Calculated properties

gaseous Cu(OH)(iPr-amd), name: (N,N'-diisopropylacetamidinato)(hydroxo)copper by ωB97X-D3(BJ) -> Hirshfeld charge on Cu 0.57 e, net Hirshfeld charge of the hydroxide ligand -0.37 e, Hirshfeld charge on the N,N'-di(propan-2-yl)ethanimidamidato ligand -0.20 e, integrated spin density on the Cu atom (Hirshfeld partitioning) 0.64, Hirshfeld spin population on the hydroxo ligand 0.16, Hirshfeld spin population on the N,N'-diisopropylacetamidinato ligand 0.20